{"compound": "a Se vacancy near the interface of amorphous HfO2 on monolayer WSe2", "system": "1.6 Å into the monolayer WSe2 from interface 2, at a site bonded to 3 W", "method": "r2SCAN+rVV10", "remark": "one site in one model; the same calculation in HSE06 missed its lab check", "(0/-1) charge transition level above the VBM of monolayer WSe₂ [eV]": 1.03}